Calculated properties

[PBE0-D3(BJ)/SMD//B3LYP-D4] Si–H bond cleavage in SiH(SiH₃)(OH)-H (Si cluster model) by H2O in aqueous solution, model with 3 extra explicit waters, reacting associatively in pure water (remark: this method missed its lab check): largest free energy barrier at 25 °C measured from the reactants or any preceding minimum = 90.9 kJ/mol, log10 of the Eyring rate constant per bond (s⁻¹) in pure water at 25 °C = -3.1
[ωB97M-V/C-PCM//B3LYP-D4] the aqueous cleavage of the B-O bond of B(OH)2-OSi(OH)3 (a cluster model of borosilicate glass) by H3PO4, 4 further explicit waters, etchant at 1 mol/L, associative path (remark: this method missed its lab check): largest free energy barrier at 25 °C measured from the reactants or any preceding minimum = 55.3 kJ/mol, log₁₀(k_TST/s⁻¹) per bond (25 °C, [etchant] = 1 M) = 3.1
[ωB97M-V/SMD//B3LYP-D4] breaking of the Ta-O bond in a cluster model of Ta₂O₅, TaO(OH)₂-OTaO(OH)₂, on reaction with OH⁻ in the aqueous phase, no extra explicit H2O, [etchant] = 1 M, hydrolytic pathway (remark: this method missed its lab check; rough, as its top isn't a saddle; the metal has fewer neighbors than in many solids, so may react far more easily than its film; the metal may hold too few waters; with so few waters the barrier may be far off; ωB97M-V's barriers on metals are below measured ones; forms with a further bridge, which can be much lower, were left out): largest free energy barrier at 25 °C measured from the reactants or any preceding minimum = 68.5 kJ/mol, log₁₀(k_TST/s⁻¹) per bond (25 °C, [etchant] = 1 M) = 0.8
[LC-ωPBE-D3(BJ)/SMD//B3LYP-D4] aqueous-phase Si–O bond scission in the SiO₂ cluster model Si(OH)F₂-OSi(OH)₃ by HF in the presence of HCl, associative mechanism, 3 additional explicit waters, preformed etchant complex at 1 mol/L (remark: this method missed its lab check): largest free energy barrier at 25 °C measured from the reactants or any preceding minimum = 40.4 kJ/mol, log10 of the reaction rate per bond in 1/s from the Eyring equation at 25 °C with the preassociated etchant complex at 1 M = 5.7
[PBE0-D3(BJ)/SMD//B3LYP-D4] Ta–O bond scission in TaO(OH)₂-OTaO(OH)₂, a molecular model of Ta₂O₅, via acidic hydrolysis with H₃O⁺ in water, hydrolytic pathway, 1 M etchant, 3 added explicit waters (remark: this method missed its lab check; the metal has fewer neighbors than in many solids, so may react far more easily than its film; the metal may hold too few waters; ωB97M-V's barriers on metals are below measured ones; forms with a further bridge, which can be much lower, were left out): largest free energy barrier at 25 °C measured from the reactants or any preceding minimum = 62.7 kJ/mol, log₁₀(k_TST/s⁻¹) per bond (25 °C, [etchant] = 1 M) = 1.8
[PBE0-D3(BJ)/SMD//B3LYP-D4] the aqueous cleavage of the Si-Ge bond of SiH(OH)2-GeH3 (a cluster model of SiGe) by OH⁻ with N(CH3)4⁺, 3 further explicit waters, etchant at 1 mol/L, its parts already together, associative path (remark: this method missed its lab check; ωB97M-V's barriers for Ge and SiGe are far above those from measured etch rates): largest free energy barrier at 25 °C measured from the reactants or any preceding minimum = 48.9 kJ/mol, log10 of the reaction rate per bond in 1/s from the Eyring equation at 25 °C with the preassociated etchant complex at 1 M = 4.2
[ωB97M-V/SMD//B3LYP-D4] silicon oxidation by aqueous H₂O₂ in the cluster approximation (Si-Si bond of Si(SiH₃)₂(OH)-SiH₃), 4 more waters included explicitly, 1 mol dm⁻³ etchant, oxidation proceeds stepwise (remark: this method missed its lab check): largest free energy barrier at 25 °C measured from the reactants or any preceding minimum = 92.0 kJ/mol, log₁₀(k_TST/s⁻¹) per bond (25 °C, [etchant] = 1 M) = -3.3, log10 of the bimolecular Eyring rate constant per bond (L mol⁻¹ s⁻¹, 25 °C, dilute limit) = -3.3
[ωB97M-V/C-PCM//B3LYP-D4] reaction in which the F⁻ anion splits the Si–O bond of Si(OH)₃–OHf(OH)₃ (a cluster model of hafnium silicate) in water, 3 additional explicit H₂O, etchant at 1 mol L⁻¹, associative reaction path (remark: this method missed its lab check; the metal has fewer neighbors than in many solids, so may react far more easily than its film; the metal may hold too few waters; forms with a further bridge, which can be much lower, were left out): largest free energy barrier at 25 °C measured from the reactants or any preceding minimum = 64.9 kJ/mol, log₁₀(k_TST/s⁻¹) per bond (25 °C, [etchant] = 1 M) = 1.4
[PBE0-D3(BJ)/SMD//B3LYP-D4] Ge–O bond cleavage in Ge(OH)₃-OSiH₃ (a cluster model of SiGe oxide) by aqueous HF₂⁻, 6 additional explicit H₂O, etchant at 1 mol L⁻¹, associative reaction path (remark: this method missed its lab check): largest free energy barrier at 25 °C measured from the reactants or any preceding minimum = 40.9 kJ/mol, log₁₀(k_TST/s⁻¹) per bond (25 °C, [etchant] = 1 M) = 5.6
[PBE0-D3(BJ)/SMD//B3LYP-D4] breaking of the Zr-O bond by aqueous F⁻ in zirconium silicate modeled as the cluster Zr(OSiH₃)₂(OH)-OSiH₃, 3 additional explicit waters, etchant concentration 1 mol/L, via initial coordination of the entering group to the metal (remark: this method missed its lab check; the metal has fewer neighbors than in many solids, so may react far more easily than its film; the metal may hold too few waters; ωB97M-V's barriers on metals are below measured ones; forms with a further bridge, which can be much lower, were left out): largest free energy barrier at 25 °C measured from the reactants or any preceding minimum = 47.7 kJ/mol, log₁₀(k_TST/s⁻¹) per bond (25 °C, [etchant] = 1 M) = 4.4
[ωB97M-V/C-PCM//B3LYP-D4] breaking of the Si–O bond of Si(CH₃)₂–O by HF in aqueous solution, in the Si(CH₃)₂O(SiH₂O) ring representing a low-k organosilicate, 3 additional explicit H₂O, etchant at 1 mol L⁻¹, associative reaction path (remark: this method missed its lab check; a structure keeps a stray imaginary mode): largest free energy barrier at 25 °C measured from the reactants or any preceding minimum = 48.7 kJ/mol, log₁₀(k_TST/s⁻¹) per bond (25 °C, [etchant] = 1 M) = 4.3
[ωB97M-V/SMD//B3LYP-D4] attack of HF on SiF₃-OZr(OH)₃ (a cluster representing zirconium silicate) that breaks the Si–O bond in water, 3 additional explicit H₂O, etchant at 1 mol L⁻¹, associative reaction path (remark: this method missed its lab check; the metal has fewer neighbors than in many solids, so may react far more easily than its film; the metal may hold too few waters; forms with a further bridge, which can be much lower, were left out): largest free energy barrier at 25 °C measured from the reactants or any preceding minimum = 44.6 kJ/mol, log₁₀(k_TST/s⁻¹) per bond (25 °C, [etchant] = 1 M) = 5.0
[ωB97M-V/C-PCM//B3LYP-D4] cleavage of the Si–O bond in Si(CH₂CH₂CF₃)(CH₃)₂-OSiH₃ (a model cluster for a silylated oxide or low-k dielectric) by aqueous HF₂⁻, 3 additional explicit H₂O, etchant at 1 mol L⁻¹, associative reaction path (remark: this method missed its lab check): largest free energy barrier at 25 °C measured from the reactants or any preceding minimum = 90.1 kJ/mol, log₁₀(k_TST/s⁻¹) per bond (25 °C, [etchant] = 1 M) = -3.0
[ωB97M-V/SMD//B3LYP-D4] breaking of the Si–O bond in the SiO₂ model compound SiF₃-OSi(OH)₃ by the HO₂⁻ ion (its O–O bond remaining unbroken) under aqueous conditions, 3 additional explicit H₂O, etchant at 1 mol L⁻¹, associative reaction path (remark: this method missed its lab check): largest free energy barrier at 25 °C measured from the reactants or any preceding minimum = 45.2 kJ/mol, log₁₀(k_TST/s⁻¹) per bond (25 °C, [etchant] = 1 M) = 4.9
[LC-ωPBE-D3(BJ)/SMD//B3LYP-D4] neutral Si–N hydrolysis of SiF₃-N(SiH₃)₂ (Si3N4 cluster model) in water, model with 6 extra explicit waters, reacting associatively in pure water (remark: this method missed its lab check; the vibrations don't confirm a saddle; ωB97M-V's Si-N barriers are far below those from measured etch rates): largest free energy barrier at 25 °C measured from the reactants or any preceding minimum = 36.9 kJ/mol, log10 of the Eyring rate constant per bond (s⁻¹) in pure water at 25 °C = 6.3
[r2SCAN-D4/SMD//B3LYP-D4] breaking of the In-O bond in a cluster model of In₂O₃, InCl₂(H₂O)-OIn(OH)₂(H₂O), on reaction with HF₂⁻ in the aqueous phase, 3 additional explicit waters, etchant concentration 1 mol/L, via initial coordination of the entering group to the metal (remark: this method missed its lab check; the metal has fewer neighbors than in many solids, so may react far more easily than its film; the metal may hold too few waters; ωB97M-V's barriers on metals are below measured ones; forms with a further bridge, which can be much lower, were left out): largest free energy barrier at 25 °C measured from the reactants or any preceding minimum = 37.6 kJ/mol, log₁₀(k_TST/s⁻¹) per bond (25 °C, [etchant] = 1 M) = 6.2